Simulation summary

At the DFT (r2SCAN) level, a F atom occupying an O lattice site adjacent to a C atom occupying an O lattice site in bixbyite In2O3 (defect charge of +1) (remark: such values missed their lab check, which had only other elements) shows an In 3d initial-state CLS (binding-energy scale, perfect-crystal reference) of one atom at a distance of 3.7 Å from the defect centre of 0.33 eV and an In 3d initial-state CLS (binding-energy scale, perfect-crystal reference) of one atom at a distance of 5.6 Å from the defect centre of 0.60 eV.
At the DFT (r2SCAN) level, a Ga atom occupying a P lattice site in InP (indium phosphide) (defect charge of -2) (remark: such values missed their lab check, which had only other elements; one k-point can split like atoms by about 0.3 eV) shows an initial-state In 3d core-level binding-energy shift relative to the perfect crystal, averaged over 4 atoms 2.5 Å from the defect center of -1.20 eV and an initial-state P 2p core-level binding-energy shift relative to the perfect crystal, averaged over 11 atoms 4.2 Å from the defect center of -0.56 eV.
At the DFT (r2SCAN) level, interstitial O adjacent to a Sn atom occupying an In lattice site in InGaZnO4 (indium gallium zinc oxide) [P2/m, No. 10] (row-ordered Ga/Zn, charge state +1, at the In site coordinated by 6 O (2.15–2.21 Å) and the O site coordinated by 1 Ga (1.94 Å) and 3 In (2.21–2.23 Å)) (remark: such values missed their lab check, which had only other elements) shows an In 3d initial-state CLS (binding-energy scale, perfect-crystal reference) of one atom at a distance of 2.6 Å from the defect centre of 0.34 eV, a Ga 2p initial-state CLS (binding-energy scale, perfect-crystal reference) of one atom at a distance of 2.8 Å from the defect centre of 0.20 eV and an In 3d initial-state CLS (binding-energy scale, perfect-crystal reference) of one atom at a distance of 2.9 Å from the defect centre of 0.40 eV.
According to DFT (r2SCAN), Cu on Ga's site in CuAu-I ordered InGaAs2 [P-4m2] (In and Ga in alternate (001) planes (the real alloy is mostly random), charge -2) (remark: such values missed their lab check, which had only other elements; one k-point can split like atoms by about 0.3 eV) has an initial-state In 3d core-level binding-energy shift relative to the perfect crystal, averaged over 8 atoms 4.1 Å from the defect center of -0.50 eV and an initial-state Ga 2p core-level binding-energy shift relative to the perfect crystal, averaged over 4 atoms 4.1 Å from the defect center of -0.54 eV.